Computed values

crystal & system & method & remark & O 1s BE shift (initial state only) vs. mean O BE of the defect-free film [eV] & O 1s binding energy shift without final-state effects, relative to the same atom in the absence of the defect [eV] \\
\hline
a-InGaZnO$_{4}$ (cooling rate 3 K/ps) & O atom (bonded to 1 Ga and 3 Zn; 3.97 Å from the defect) at interstitial H (charge -1; as H on metal; nearest metals Zn at 1.8 Å, In at 1.9 Å, Zn at 2.5 Å, In at 3.4 Å and Zn at 3.5 Å) & r2SCAN & not checked against measurements; a learned potential made the glass; usually not the lowest form at this charge; includes a lasting rearrangement of the glass; without the cell's charged background, about 0.2 eV higher per unit of positive charge; with the core hole its sign may differ & -0.36 & 0.04 \\